formula, symmetry, case, functional, remark, result, experimental value
Ca2CoC2N2, "Ibam, orthorhombic", "Ga dopant on a Co site, 1 out of 4", mBEEF, -, DOS near EF (about ±0.4 eV) 0.218 states/eV per atom, -
Sr3Sn2O7, "Cmcm, orthorhombic", "Ag dopant on a Sr site (8-fold site), 1 out of 6", DFT-PBEsol, -, energy of substitution 7.19 eV, -
Tl3ClBr2, C2/m, "S substituting for Cl, 1 in 5", DFT-HSE06, doubtful: this method may have relaxed the cell to another structure than the given one, energy of substitution 2.86 eV, -
Ca2FeIrO6, "C2/m, monoclinic", "neutral Fe vacancy, simulation box of 40 atoms", HISS, not the ground state, net spin magnetisation per cell 26 μB; maximum local spin moment 4.210 μB, -
ScZrRuCo, "F-43m, cubic", "Pd dopant on a Co site, 1 out of 8", DFT-PBEsol, -, DOS near EF (about ±0.4 eV) 0.528 states/eV per atom; spin polarization ratio near the Fermi energy 13.28 %; net spin magnetisation per cell 2.179 μB; maximum local spin moment 0.458 μB, -
Zn3SeTe2, "P63mc, hexagonal", -, DFT-PBEsol, without LO-TO splitting, highest-frequency Γ mode without LO–TO splitting 230 1/cm, -
Y3InN2, "P63/mmc, hexagonal", "Gd dopant on an Y site (6-fold site), 1 out of 18", DFT-r2SCAN, -, energy of substitution 0.35 eV, -
MoCoNi2Si5, "I-4m2, tetragonal", "neutral antisite Mo on the Co sublattice, simulation box of 45 atoms", r2SCAN-L, -, DOS near EF (about ±0.4 eV) 0.403 states/eV per atom, -
Bi4Si6O17Br, Pm, -, DFT-HSE06, -, computed largest energy gap near the Fermi level 4.180 eV; computed energy of the lowest unoccupied state relative to the highest occupied state 0.000 eV, -
MnNb2S4Se2, "P3m1, trigonal", "Hf dopant on a Nb site (site 2 of 2), 1 out of 8", rVV10, not the ground state, DOS near EF (about ±0.4 eV) 0.593 states/eV per atom; spin polarization ratio near the Fermi energy -8.77 %; net spin magnetisation per cell 14.24 μB; maximum local spin moment 2.780 μB, -
alpha-TiPt(110) slab, -, 5.9 Å slab, EAM (force field), -, surface formation energy 1.97 J m-2, -
wurtzite AlN, P63mc, -, DFT-r2SCAN, -, strong optical absorption onset E_onset at 10 μm⁻¹ 6.219 eV; reflectivity at 589 nm 12.13 %; refractive index at a wavelength of 589 nm 2.069; 589 nm extinction coefficient 0.000; refractive index at a wavelength of 193 nm 2.759; 193 nm extinction coefficient 0.176, "refractive index 2.15 (wurtzite, 300 K, infrared)"
TiAsS4, "P2/m, monoclinic", -, HSE06+D3(BJ), doubtful: it includes the strain energy of another functional's geometry, E_form -0.77 eV per atom, -
Au5AgZn4(110) slab, "P4/mmm, tetragonal", 8.6 Å slab, r2SCAN+SOC, -, electron work function 4.74 eV, -
BiGaSe3, "P21/m, monoclinic", -, PET-OMAD-S+D3(BJ) (machine-learned potential), -, E_form -0.33 eV per atom, -
VAl12(001) slab, "Im-3, cubic", 7.5 Å slab, r2SCAN+rVV10, -, computed band gap Eg 0.00 eV, -